alpha-calcium dihydride (100), 8.9 Å film | HSE06@PBE | calculated VBM–CBM gap 4.35 eV
PdPb$_2$ (101) in I4/mcm, 6.7 Å film | PBEsol | mean nearest-neighbor separation 2.794 Å | vertical distance between the film's topmost and bottommost nuclei 4.955 Å | closest atom–atom distance 2.747 Å
Bi2BrCl2I3, sheet | PBE | mixing energy relative to isostructural Bi$_2$Br$_3$I$_3$ and Bi$_2$Cl$_3$I$_3$ sheets 0.034 meV per atom
α-ZrNI in Pmmn, sheet, 2 layers | PBE+D3(BJ) | calculated VBM–CBM gap 1.30 eV